Computed values

## bare Si0.5Ge0.5(100), with buckled dimers (p(2×2)), surface Ge atom (bonded to Si and Ge, and to F and N of the adsorbate; 0.4 Å below the adsorbate-free surface's top heavy atom) beside reacted NF3 (split into FN (on Ge and Si), F (on Si) and F (on Ge)), coverage 0.82 per nm²
r²SCAN+rVV10 results
remark: one random arrangement of the alloy; other products may be lower
bond length Ge-Si: 2.40 Å
bond length Ge-Ge: 2.45 Å
bond length Ge-F (to the adsorbate): 1.75 Å
bond length Ge-N (to the adsorbate): 1.88 Å